Simulation summary

With r2SCAN+rVV10, we obtain for the (10-10) surface of α (corundum, R-3c) Ga2O3 (Δμ_H2O = -1.0 eV relative to a free H2O molecule at 0 K, lowest-energy termination found) (remark: not checked against measurements) a water surface coverage of 10.4 H2O per nm².